- Sc3Ru2Ge3 (space group Cmcm): PBEsol density 6.66 g/cm³, states at Fermi level 0.42 per eV per atom
- TlI2 (space group P-1): HSE06 calculated band gap 1.52 eV